First-principles data

The (011) surface of BiIn2S4 (Imma) (ending in Bi over In and, on the other side, ending in In over 2 S) was studied in r2SCAN+rVV10, where its mean surface excess energy per unit area equals 0.30 J m⁻² and its mean direction-averaged surface stress (tensile positive) equals 0.8 N/m.

Within r2SCAN+rVV10, a HgMgSe2(10-14) slab (R3m) (terminated by a half-occupied layer of MgHg, with Se beneath) is found to have a mean surface excess energy per unit area of 0.52 J m⁻² and a mean direction-averaged surface stress (tensile positive) of -0.2 N/m.

The (110) surface of V5CrSi2 (P-4m2) (ending in 2 Si over 2 V and, on the other side, ending in 2 V over VCr) was studied in r2SCAN, where its mean surface excess energy per unit area equals 2.69 J m⁻² and its mean direction-averaged surface stress (tensile positive) equals 1.7 N/m.

Within r2SCAN, a CFeSc2Zn(110) slab (P4/mmm) (FeZnC-terminated, with 2 Sc beneath and, on the other side, terminated by 2 Sc, with FeZnC beneath) is found to have a mean surface excess energy per unit area of 2.06 J m⁻² and a mean direction-averaged surface stress (tensile positive) of 0.8 N/m.

a P7Pd9Zr5(010) slab (Amm2) (Pd-terminated, with P beneath and, on the other side, Zr-terminated, with P beneath) was studied in r2SCAN, where its mean surface excess energy per unit area equals 1.64 J m⁻² and its mean direction-averaged surface stress (tensile positive) equals 1.3 N/m.

Within r2SCAN+rVV10, a CdMg2Te5Zn2(001) slab (I-4m2) (terminated by a half-occupied layer of Zn, with Te and Mg beneath and, on the other side, terminated by a half-occupied layer of Zn, with Te and Cd beneath) is found to have a mean surface excess energy per unit area of 0.47 J m⁻² and a mean direction-averaged surface stress (tensile positive) of -0.2 N/m.

a NTaTi(100) slab (Pnma) (Ta-terminated, with Ta beneath and, on the other side, TiN-terminated, with TiN beneath) was studied in r2SCAN, where its mean surface excess energy per unit area equals 3.27 J m⁻² and its mean direction-averaged surface stress (tensile positive) equals 3.3 N/m.

Within r2SCAN+rVV10, a CdHg4Se4Te(001) slab (I-4m2) (terminated by a half-occupied layer of Hg, with Se and Cd beneath and, on the other side, terminated by a half-occupied layer of Hg, with Se, Hg and Te beneath) is found to have a mean surface excess energy per unit area of 0.26 J m⁻² and a mean direction-averaged surface stress (tensile positive) of 0.2 N/m.

Within r2SCAN, an O5Sr2Ti2(100) slab (P4/mmm) (Sr2O2-terminated, with Ti2O3 beneath and, on the other side, Ti2O3-terminated, with Sr2O2 beneath) is found to have a mean surface excess energy per unit area of 1.20 J m⁻² and a mean direction-averaged surface stress (tensile positive) of 1.9 N/m.

a Ba8H2OSb4(001) slab (I4/mmm) (Ba-terminated, with Sb beneath) was studied in r2SCAN+rVV10, where its mean surface excess energy per unit area equals 0.42 J m⁻², its energy of occupied surface states above the valence band maximum equals 0.49 eV and its mean direction-averaged surface stress (tensile positive) equals 0.8 N/m.

an AgCdCuGeSe4(001) slab (I-4) (terminated by a half-occupied layer of AgCu, with 2 Se beneath) was studied in r2SCAN+rVV10, where its mean surface excess energy per unit area equals 0.55 J m⁻² and its mean direction-averaged surface stress (tensile positive) equals 0.3 N/m.

Within r2SCAN, a CZn3Zr3(100) slab (Fd-3m) (terminated by 4 Zr, with Zr beneath and, on the other side, Zr-terminated, with 2 Zn beneath) is found to have a mean surface excess energy per unit area of 2.10 J m⁻² and a mean direction-averaged surface stress (tensile positive) of 1.2 N/m.

Within r2SCAN, the (10-11) surface of WRu7 (P-6m2) (ending in WRu over 2 Ru and, on the other side, ending in 2 Ru over 2 Ru and 2 Ru) is found to have a mean surface excess energy per unit area of 3.34 J m⁻² and a mean direction-averaged surface stress (tensile positive) of 2.9 N/m.

a La4Sb3(110) slab (I-43d) (terminated by a half-occupied layer of Sb, with La beneath) was studied in r2SCAN+rVV10, where its mean surface excess energy per unit area equals 1.07 J m⁻² and its mean direction-averaged surface stress (tensile positive) equals 0.3 N/m.

a Mg2Rh3Sb2(10-11) slab (R3m) (Sb-terminated, with Rh, Mg, Rh, Sb and Rh beneath and, on the other side, Mg-terminated, with Rh, Sb, Rh, Mg and Rh beneath) was studied in r2SCAN, where its mean surface excess energy per unit area equals 1.28 J m⁻² and its mean direction-averaged surface stress (tensile positive) equals 1.1 N/m.

an AgAsO5Ti(11-1) slab (C2/c) (Ag-terminated, with O beneath and, on the other side, O-terminated, with Ti beneath) was studied in r2SCAN, where its mean surface excess energy per unit area equals 0.72 J m⁻², its energy of occupied surface states above the valence band maximum equals 0.52 eV and its mean direction-averaged surface stress (tensile positive) equals 0.5 N/m.